Calculated properties

Q: What does r2SCAN+D3(BJ)-ATM give for a P-for-S substitution (PS) in LuSBr (No. 59) (1 of 8 replaced)?
A: The net spin magnetisation per cell is 1 μ_B and the largest local magnetic moment (spin contribution) is 0.538 μ_B.

Q: What does r2SCAN meta-GGA give for TaVPd$_{10}$ intermetallic (No. 12)?
A: The avg. distance from V to its 12 NNs is 2.744 Å and the avg. distance from Ta to its 12 NNs is 2.746 Å.

Q: What does PBEsol+D3(BJ) give for the (11-20) surface of SrGe2 (R-3m) (8.2 Å film) (remark: doubtful: it includes the strain energy of another functional's geometry)?
A: The γ$_{surf}$ is 1.08 J m⁻².

Task: estimate the r2SCAN+rVV10 result for the (001) surface of calcium cobalt fluoride CaCoF$_4$ (No. 88) (film thickness 8.2 Å).
Answer: largest local magnetic moment (spin contribution) 2.631 μ_B

Task: estimate the PET-OMat-S (machine-learned potential) result for CuNiAl$_{12}$ intermetallic (No. 148).
Answer: volume per atom 15.4 Å3/atom

Task: estimate the HSE06 hybrid DFT result for the (010) surface of Ba$_2$SeTe (No. 59) (film thickness 16.9 Å).
Answer: γ$_{surf}$ 0.26 J m⁻²

Q: What does DFT (PBEsol) give for a vanadium-for-Mo substitution (next to 2 Mo and 6 Ta) in Ta$_3$Mo$_5$ intermetallic (No. 123) (1 of 20 replaced)?
A: The N(E) within ~0.4 eV of E$_F$ is 0.607 states/eV per atom.

Q: What does HSE06 hybrid DFT give for FePtNi$_2$ intermetallic (No. 139)?
A: The N(E) within ~0.4 eV of E$_F$ is 0.308 states/eV per atom, the spin polarization near E$_F$ is -35.13 % and the largest local magnetic moment (spin contribution) is 3.537 μ_B.

Task: estimate the HSE06 hybrid DFT result for Y$_3$Sc$_2$SiTe$_5$ (No. 12).
Answer: calculated bandgap 0.00 eV

Task: estimate the DFT (PBEsol) result for a neutral W vacancy in B2 WMo (Pm-3m) (32-atom cell).
Answer: N(E) within ~0.4 eV of E$_F$ 0.551 states/eV per atom

Q: What does r2SCAN meta-GGA give for the (100) surface of MgAg2GeO4 (I-4) (10.0 Å film)?
A: The electron affinity χ is 5.24 eV.

Task: estimate the HSE06 hybrid DFT result for the (001) surface of Ca$_5$Se$_4$Te (No. 87) (film thickness 11.9 Å).
Answer: calculated smallest valence-to-conduction band gap at the same k-point 2.999 eV

Task: estimate the rev-vdW-DF2 result for GeSeS (No. 7).
Answer: volume per atom 25.9 Å3/atom

Q: What does DFT (PBEsol) give for the (10-10) surface of hafnium chromium phosphide HfCrP (No. 189) (film thickness 11.4 Å)?
A: The magnetization M is 0.26 Bohr magnetons per atom.

Q: What does HSE06 hybrid DFT give for a neutral Ir vacancy (VIr) in Ti$_2$Ir$_2$Sn intermetallic (No. 127) (simulation box of 30 atoms)?
A: The N(E) within ~0.4 eV of E$_F$ is 0.310 states/eV per atom.

Task: estimate the r2SCAN-L result for TaS2 (R-3m).
Answer: N(E) within ~0.4 eV of E$_F$ 0.479 states/eV per atom